Fe3Sn (space group P6_3/mmc) was studied in OFR2, where its ΔH_f equals 0.1 eV atom⁻¹. Within r²SCAN, Hf2Pt6Ta (space group P4/mmm) is found to have a ΔH_f of -1.0 eV atom⁻¹. Within r²SCAN, N5Ti4W (space group I4/m) is found to have a ΔH_f of -1.6 eV atom⁻¹. Within r²SCAN, Mn3SiW2 (space group P6_3/mmc) is found to have a ΔH_f of -0.1 eV atom⁻¹. Ca4SnTe5 (space group C2/m) was studied in r²SCAN, where its ΔH_f equals -1.6 eV atom⁻¹. Be2Ge2ScTi (space group P-3m1) was studied in r²SCAN, where its ΔH_f equals -0.5 eV atom⁻¹. Within HSE06+D3, As10O12S12 (space group R-3m) is found to have a ΔH_f of -0.6 eV atom⁻¹. Within r²SCAN, As3Ge4Ru3 (space group Im-3m) is found to have a ΔH_f of -0.2 eV atom⁻¹. Tb12P3Se10 (space group R-3m) was studied in r²SCAN, where its ΔH_f equals -2.1 eV atom⁻¹. Within r²SCAN, BaPd4Sb4 (space group I4/m) is found to have a ΔH_f of -0.6 eV atom⁻¹. Nb3ZnZr (space group P4mm) was studied in GGA-PBEsol, where its ΔH_f equals -0.1 eV atom⁻¹. Br3I2LiO4W2 (space group C2/c) was studied in r2SCAN+rVV10, where its ΔH_f equals -1.5 eV atom⁻¹. BLiP4Si2 (space group I-4) was studied in HSE, where its ΔH_f equals -0.3 eV atom⁻¹. BeAl4S7 (space group C2) was studied in r²SCAN, where its ΔH_f equals -1.2 eV atom⁻¹. Within r2SCAN+U, AuFeLi2O4 (space group P2/m) is found to have a ΔH_f of -1.4 eV atom⁻¹. Within r2SCAN+rVV10, MgInBr3 (space group Pnma) is found to have a ΔH_f of -1.3 eV atom⁻¹.